| formula | system | functional | remark | energy of the final state relative to the neutral site alone and NH3 in the gas [eV] |
|---|---|---|---|---|
| GeO2/Ge(001) interface with a nearby oxygen vacancy | 0.6 Å into the amorphous GeO2 from interface 1, total charge 0, reaction: among the atoms of Ge-Ge + NH3, a step that breaks N-H and forms Ge-H | HSE06 hybrid DFT | one path at one site in one model; an end point may not be fully relaxed; not checked against measurements | -0.29 |